Simulation summary

Task: estimate the LDA result for In3TeSeS in Cm, no. 8 (remark: doubtful: it includes the strain energy of another functional's geometry).
Answer: energy of formation -0.5 eV per atom

Task: estimate the LDA result for Ta2NbCN2 in Amm2, no. 38 (remark: doubtful: it includes the strain energy of another functional's geometry).
Answer: energy of formation -1.3 eV per atom